Calculated properties

When solid Zr(C16H25NSi)(NMe2)2 (C16H25NSi has SMILES CC(C)(C)[N-][Si](C)(C)[c-]1cc2c(c1)C1CCC2C1) (molecular crystal, space group Pbca, 8 formula units per primitive cell, an ordered model of a disordered crystal) is calculated with rev-vdW-DF2, the ρ_calc is 1.301 g/cm3, the smallest lattice constant is 10.464 angstrom, the second-longest unit-cell edge is 15.025 angstrom and the length of the longest crystallographic axis is 28.505 angstrom.
We ran rev-vdW-DF2 on solid Fe(C16H21N) (C16H21N has SMILES CCCCN(Cc1ccc[cH-]1)C[c-]1cccc1) (molecular crystal, space group P21/c, 4 formula units per primitive cell) and found that its ρ_calc is 1.408 g/cm3 and its lattice constant along the unique axis is 20.366 angstrom.
When solid Gd(bipy)(S2CNEt2)3 (molecular crystal, space group P21/c, 4 formula units per primitive cell) is calculated with rev-vdW-DF2, the ρ_calc is 1.630 g/cm3 and the lattice constant along the unique axis is 10.511 angstrom.
We ran r²SCAN+rVV10 on tetragonal (P42/nmc) HfO2 with N on 3.12% of the anion sites and compensating vacancies on 1.56% of the O sites (clamped to the polar phase's (001) plane at -2% biaxial strain, in its own lowest orientation, Hf32O61N2 cell) (remark: the tetragonal cell is distorted, and is tetragonal only on average) and found that its mass density ρ is 10.665 g/cm3 and its effective frequency of the polar phonons is 235 1/cm.